First-principles data

We ran ωB97M-V with measured sublimation enthalpies and rev-vdW-DF2's formation energy of the solid on the reaction NiCp2(g) + 2 SiH3N(CH3)2(g) → NiSi2(s) + 2 CpH(g) + 2 HN(CH3)2(g) + H2(g) (remark: this method missed its lab check) and found that its ΔHr at 298 K is -1.44 eV.
We ran PBEsol on r2SCAN+rVV10 geometries on a free-standing (100) film of 6 cation layers cut from body-centred tetragonal (P42/mnm) GaN (indexed on a 5.5 × 5.5 × 3.2 Å cell, 2×1 cell, with 2 HF taken up on each face per 35 Å² cell) (remark: not checked against measurements) and found that its surface energy per unit area (mean of both faces, relative to the crystal and free HF at 0 K) is -0.66 J/m², its total energy minus the energies of bulk wurtzite (B4, P63mc) and isolated HF at 0 K is -4.9 meV per cation, its energy of the crystal that it was cut from relative to the bulk wurtzite (P63mc) phase is 114.1 meV per cation and its [E(slab + n HF) − E(bare slab) − n E(HF)]/n is -2.031 eV.
We ran HSE06 on Bi adatom on a freestanding 2H-WSe2 monolayer (remark: such values missed their lab check) and found that its (+1/0) thermodynamic transition level above the valence band edge is 0.17 eV, its (+1/0) thermodynamic transition level below the conduction band edge is 1.90 eV and its (+1/0) charge transition level relative to the vacuum level is -5.30 eV.
We ran ωB97M(2)//PBE0-D3(BJ) on the gas-phase reaction SnCl3Br → SnCl2Br + Cl and found that its bond strength as the dissociation enthalpy at T = 298 K is 349.7 kJ/mol.
We ran r2SCAN+rVV10 on a free-standing (111) slab of polar orthorhombic (Pca21) HfO2 with 5 cation layers (polar axis c, with 1 × (3 O replaced by 2 N) on each face per 45 Å² cell) (remark: not checked against measurements) and found that its average bond length of 4-fold coordinated N at the negative polar surface is 2.11 Å, its mean atoms-in-molecules (AIM) charge per N atom bonded to 4 cations at the negative (P−) polar face is -1.69 e, its average bond length of 2-fold coordinated O at the negative polar surface is 2.02 Å, its mean atoms-in-molecules (AIM) charge per O atom bonded to 2 cations at the negative (P−) polar face is -1.31 e, its average bond length of 3-fold coordinated O at the negative polar surface is 2.14 Å and its mean atoms-in-molecules (AIM) charge per O atom bonded to 3 cations at the negative (P−) polar face is -1.33 e.
When the band of the Si-O stretch of OH bonded to Si (mixed with the motion of the slab's own bonds; 2 modes per cell) at the reacting site after the step O-H* + O-SiMe2(NMe2)* → (O)2SiMe2* + HNMe2 (earlier: SiMe2(NMe2)2 binds at O-H and loses NMe2 as HNMe2) on amorphous SiO2 with 4.1 OH/nm² (1.5 nm² cell) is calculated with PBEsol (remark: not checked against measurements; one small patch, and a learned potential made the glass; the product may have lower forms; rough, from few k-points), the sum of the two in-plane components of the infrared intensity per cell is 300 km/mol.
When a (111) superlattice of rock-salt MgO and BeO (3 and 1 cation planes in turn, stress-free, space group C2/m, pseudocubic axes a ≤ b ≤ c) is calculated with PBEsol on r2SCAN+rVV10 geometries (remark: this method missed its lab check; the rock-salt cell is probably only metastable), the high-frequency dielectric constant along a is 3.13, the ε∞ (E ∥ b) is 3.17 and the optical dielectric constant along the c axis is 3.17.
We ran B2GP-PLYP-D3(BJ)//ωB97X-D3(BJ) on the dipolar dissociation (DD) channel e⁻ + SiF(OH) → F⁻ + [Si(OH)]⁺ + e⁻ (gas phase) (remark: not checked against measurements) and found that its thermodynamic threshold energy at 0 K is 9.70 eV.